{"compound": "Tb3ReB7", "space_group": "Cmcm", "method": "isotropic Eliashberg theory in r2SCAN", "superconducting temperature by isotropic Eliashberg theory [K]": 2.7}
{"compound": "intermetallic Ta4Nb4Ru", "space_group": "R3", "system": "spin-orbit: if heavy", "method": "Eliashberg theory (on r2SCAN's linear response, with PBEsol's spin-orbit correction)", "superconducting temperature by isotropic Eliashberg theory [K]": 2.4, "superconducting temperature by anisotropic Eliashberg theory in r2SCAN, with any correction for spin-orbit coupling [K]": 2.5, "electron-phonon coupling λ": 0.59, "logarithmic mean energy of the phonons that couple in r2SCAN, with any correction for spin-orbit coupling [meV]": 15.3, "Sommerfeld coefficient γ in r2SCAN, with any correction for spin-orbit coupling [mJ/(mol K²)]": 30.71, "London penetration depth without defects in r2SCAN, with any correction for spin-orbit coupling [nm]": 49}
{"compound": "Zr4BN3", "space_group": "Pm-3m", "method": "isotropic Eliashberg theory in r2SCAN", "superconducting temperature by isotropic Eliashberg theory [K]": 4.9}
{"compound": "vanadium chromium boride VCrB2", "space_group": "Amm2", "method": "isotropic Eliashberg theory in r2SCAN", "superconducting temperature by isotropic Eliashberg theory [K]": 2.1}
{"compound": "titanium oxide Ti6O", "space_group": "P-31c", "method": "isotropic Eliashberg theory in PBEsol", "superconducting temperature by isotropic Eliashberg theory [K]": 0.5}
{"compound": "intermetallic Ag3Al", "space_group": "R3", "method": "isotropic Eliashberg theory in r2SCAN", "superconducting temperature by isotropic Eliashberg theory [K]": 0.0}
{"compound": "AuBe5-type ZrCu5", "method": "isotropic Eliashberg theory in r2SCAN", "superconducting temperature by isotropic Eliashberg theory [K]": 0.8}
{"compound": "Zr2BN", "space_group": "Cmcm", "method": "isotropic Eliashberg theory in r2SCAN", "superconducting temperature by isotropic Eliashberg theory [K]": 0.9}
{"compound": "Hf2TaB6", "space_group": "P6/mmm", "system": "spin-orbit: if heavy", "method": "Eliashberg theory (on r2SCAN's linear response, with PBEsol's spin-orbit correction)", "superconducting temperature by isotropic Eliashberg theory [K]": 0.2, "superconducting temperature by anisotropic Eliashberg theory in r2SCAN, with any correction for spin-orbit coupling [K]": 0.2, "electron-phonon coupling λ": 0.35, "logarithmic mean energy of the phonons that couple in r2SCAN, with any correction for spin-orbit coupling [meV]": 36.0, "Sommerfeld coefficient γ in r2SCAN, with any correction for spin-orbit coupling [mJ/(mol K²)]": 5.27, "London penetration depth without defects [nm]": 34}
{"compound": "intermetallic LiMg6", "space_group": "P63/m", "system": "spin-orbit: if heavy", "method": "isotropic Eliashberg theory in r2SCAN", "superconducting temperature by isotropic Eliashberg theory [K]": 0.0}
{"compound": "palladium copper silicide Pd2CuSi4", "space_group": "R-3m", "method": "isotropic Eliashberg theory in PBEsol", "superconducting temperature by isotropic Eliashberg theory [K]": 5.8}
{"compound": "calcium palladium silicide CaPdSi", "space_group": "P21/c", "method": "isotropic Eliashberg theory in PBEsol", "superconducting temperature by isotropic Eliashberg theory [K]": 0.6}
{"compound": "Ti3Ni2Zn3", "space_group": "R-3m", "system": "spin-orbit: if heavy", "method": "isotropic Eliashberg theory in r2SCAN", "superconducting temperature by isotropic Eliashberg theory [K]": 0.0}
{"compound": "Mg2TiIn4", "space_group": "I4/mmm", "method": "isotropic Eliashberg theory in r2SCAN", "superconducting temperature by isotropic Eliashberg theory [K]": 0.0}
{"compound": "Ag3Al5", "space_group": "Cm", "method": "isotropic Eliashberg theory in r2SCAN", "superconducting temperature by isotropic Eliashberg theory [K]": 0.0}
{"compound": "holmium hafnium boride HoHfB4", "space_group": "P6/mmm", "method": "isotropic Eliashberg theory in r2SCAN", "superconducting temperature by isotropic Eliashberg theory [K]": 0.0}
{"compound": "intermetallic YMg4Pd", "space_group": "Pmma", "method": "isotropic Eliashberg theory in r2SCAN", "superconducting temperature by isotropic Eliashberg theory [K]": 0.0}
{"compound": "La3ZnO", "space_group": "Imma", "method": "isotropic Eliashberg theory in r2SCAN", "superconducting temperature by isotropic Eliashberg theory [K]": 2.5}
{"compound": "intermetallic SrZn5", "space_group": "P6/mmm", "method": "isotropic Eliashberg theory in r2SCAN", "superconducting temperature by isotropic Eliashberg theory [K]": 0.8}
{"compound": "Ti8ON7", "space_group": "Fm-3m", "method": "isotropic Eliashberg theory in r2SCAN", "superconducting temperature by isotropic Eliashberg theory [K]": 8.3}
{"compound": "intermetallic SrNi3Ga2", "space_group": "P6/mmm", "method": "isotropic Eliashberg theory in r2SCAN", "superconducting temperature by isotropic Eliashberg theory [K]": 0.0}
{"compound": "palladium boride Pd3B", "space_group": "Pnma", "method": "isotropic Eliashberg theory in r2SCAN", "superconducting temperature by isotropic Eliashberg theory [K]": 0.0}
{"compound": "intermetallic ZrRhIn5", "space_group": "P4/mmm", "method": "isotropic Eliashberg theory in r2SCAN", "superconducting temperature by isotropic Eliashberg theory [K]": 0.4}
{"compound": "lithium tin selenide LiSn3Se4", "space_group": "I4/mmm", "method": "isotropic Eliashberg theory in PBEsol", "superconducting temperature by isotropic Eliashberg theory [K]": 5.5}
{"compound": "yttrium rhodium silicide Y2RhSi", "space_group": "Amm2", "method": "isotropic Eliashberg theory in r2SCAN", "superconducting temperature by isotropic Eliashberg theory [K]": 1.3}
{"compound": "titanium aluminum germanide Ti6AlGe", "space_group": "P-6m2", "method": "isotropic Eliashberg theory in r2SCAN", "superconducting temperature by isotropic Eliashberg theory [K]": 1.0}
{"compound": "lanthanum magnesium nitride La3MgN", "space_group": "Pm-3m", "method": "isotropic Eliashberg theory in r2SCAN", "superconducting temperature by isotropic Eliashberg theory [K]": 1.7}
{"compound": "Zr3Rh3Al", "space_group": "Cmcm", "method": "isotropic Eliashberg theory in r2SCAN", "superconducting temperature by isotropic Eliashberg theory [K]": 2.4}
{"compound": "yttrium nickel gallium germanide Y2NiGaGe5", "space_group": "Amm2", "method": "isotropic Eliashberg theory in PBEsol", "superconducting temperature by isotropic Eliashberg theory [K]": 1.1}
{"compound": "intermetallic LiNiBe4", "space_group": "F-43m", "method": "isotropic Eliashberg theory in r2SCAN", "superconducting temperature by isotropic Eliashberg theory [K]": 3.4}
{"compound": "rock-salt indium arsenide", "method": "isotropic Eliashberg theory in r2SCAN", "superconducting temperature by isotropic Eliashberg theory [K]": 8.2}
{"compound": "Ti2GaGe3", "space_group": "Amm2", "method": "isotropic Eliashberg theory in PBEsol", "superconducting temperature by isotropic Eliashberg theory [K]": 0.0}